With r2SCAN, we obtain for orthorhombic CuInSb2S5 [#36] a formation energy of -0.38 eV atom⁻¹. Calculations on cubic La2Pa2O7 [#227] with r2SCAN yield a formation energy of -3.82 eV atom⁻¹. Calculations on orthorhombic Ca4Au3In [#47] with r2SCAN yield a formation energy of -0.74 eV atom⁻¹. With r2SCAN+rVV10, we obtain for La5IrS4 [I4/m] a formation energy of -2.10 eV atom⁻¹. Calculations on monoclinic FrVP2S7 [#5] with r2SCAN+rVV10 yield a formation energy of -0.78 eV atom⁻¹. With r2SCAN+U, we obtain for AgBiCo2F8 [Cmmm] a formation energy of -2.17 eV atom⁻¹. With r2SCAN, we obtain for tetragonal MnAg2Au [#139] a formation energy of -0.10 eV atom⁻¹. Calculations on orthorhombic Sr3Ag3In8 [#71] with r2SCAN yield a formation energy of -0.42 eV atom⁻¹. With r2SCAN+rVV10, we obtain for monoclinic KTlCdCl4 [#11] a formation energy of -1.57 eV atom⁻¹. Calculations on orthorhombic Ba6Ge2Bi [#71] with r2SCAN yield a formation energy of -0.69 eV atom⁻¹. Calculations on monoclinic Y3Ge2Si2 [#12] with r2SCAN yield a formation energy of -0.81 eV atom⁻¹. Calculations on BaCaLa2Se4 [P2/m] with r2SCAN+rVV10 yield a formation energy of -2.25 eV atom⁻¹. Calculations on Mg5RhAg [P4/mmm] with r2SCAN yield a formation energy of -0.20 eV atom⁻¹. With r2SCAN, we obtain for triclinic Zr7O11N2 [#1] a formation energy of -3.37 eV atom⁻¹. Calculations on tetragonal La2Ir3PdGe4 [#115] with r2SCAN yield a formation energy of -0.86 eV atom⁻¹. With r2SCAN+rVV10, we obtain for monoclinic CsPdNpTe3 [#11] a formation energy of -1.01 eV atom⁻¹. Calculations on Sr2Ir3Ga9 [C2/c] with r2SCAN yield a formation energy of -0.58 eV atom⁻¹. With r2SCAN, we obtain for Ag4Mg2F9 [C2/c] a formation energy of -2.20 eV atom⁻¹. With r2SCAN+rVV10, we obtain for Fr4H3F [Pm-3m] a formation energy of -0.87 eV atom⁻¹. Calculations on NaMn2InCl6 [C2/c] with r2SCAN+U+rVV10 yield a formation energy of -1.52 eV atom⁻¹. With r2SCAN, we obtain for Sr2PtGa3 [P63/mmc] a formation energy of -0.68 eV atom⁻¹. With r2SCAN, we obtain for cubic GaF3 [#221] a formation energy of -2.87 eV atom⁻¹. In the lab, GaF3 (hexagonal, R-3c) shows a formation enthalpy of -1163 kJ/mol. Calculations on trigonal NiU2O6 [#150] with r2SCAN+U yield a formation energy of -2.99 eV atom⁻¹. Calculations on orthorhombic Ta5VMo6 [#71] with r2SCAN yield a formation energy of -0.17 eV atom⁻¹.